First-principles data

hydroxylated α-Al2O3(0001), with 15.3 bridging OH per nm², surface O atom (bonded to H and 2 Al, and to Ti of the adsorbate; donating 2 H bonds to O; level with the adsorbate-free surface's top heavy atom; O-Al 1.89 to 2.00 Å, O-adsorbate Ti 2.12 Å) beside the adsorbed product of the step O-H* + TiCl4 → O-TiCl3* + HCl, coverage 0.73 per nm² by r2SCAN+rVV10 (remark: the product may have lower forms) → bond length d(O-H) 0.98 Å, shortest donated H-bond distance d(H···O) 2.05 Å
(101)-oriented α-cristobalite SiO2 with a single-silanol surface concentration of 4.9 × 10¹⁴ cm⁻², surface O atom (bonded to H and Si, and to Zr of the adsorbate; 0.1 Å above the adsorbate-free surface's top heavy atom; one of 2 alike) beside intact adsorbed ZrF4, adsorbed at a surface density of 0.61 × 10¹⁴ per cm² by r2SCAN+rVV10 → bond length d(O-H) 0.97 Å, bond length d(O-Si) 1.66 Å, r(O_surf–Zr_ads) 2.41 Å